DFT results

* CuPt2O4 (space group P42/mmc): r²SCAN mass density 10.41 g/cm³, decomposition energy ΔE<sub>d</sub> (compound minus competing phases) 36 meV per atom, cohesive energy 4.42 eV atom⁻¹, Fermi-level density of states 0.36 per eV per atom